First-principles data

Formula & Symmetry & System & Method & Remark & Work function [eV] \\
\hline
(101) Fe$_{2}$PtPdNi$_{2}$ surface & P4/mmm & 5.1 Å film & DFT-r2SCAN & - & 4.46 \\
(100) NpNi$_{2}$Ge$_{2}$ surface & I4/mmm & 4.0 Å film & DFT-r2SCAN & not the ground state & 4.33 \\
(11-20) NaCrSe$_{2}$ surface & R3m & 3.7 Å film & rMS-RPBEl & - & 4.04 \\
(11-20) Ti$_{3}$MoC$_{3}$N surface & R3m & 4.5 Å film & DFT-r2SCAN & - & 3.95 \\